Q: What does DFT-HSE06 give for a complex of a vacant Al site and a N-for-O substitution in α-aluminum oxide (charge -3, spin 1/2, about C1 symmetry, nucleus: Al with 1 N at 1.83 Å and 5 O at 1.86 to 1.99 Å, 1.83 Å from the atom with the most spin) (remark: the isotropic part lacks core polarization)?
A: The ²⁷Al isotropic hyperfine coupling constant is -33.9 MHz and the ²⁷Al dipolar hyperfine coupling b (A_∥ = a_iso + 2b) is 1.68 MHz.

Task: estimate the PBEsol on HSE06 geometries result for antisite Al on the N sublattice in aluminum nitride (charge +3, spin 1/2, about C1 symmetry, nucleus: Al with 4 N at 1.84 to 1.90 Å, 4.57 Å from the atom with the most spin) (remark: this charge is never the stable one; the isotropic part lacks core polarization).
Answer: ²⁷Al isotropic hyperfine coupling constant 18.9 MHz and ²⁷Al dipolar hyperfine coupling b (A_∥ = a_iso + 2b) 1.42 MHz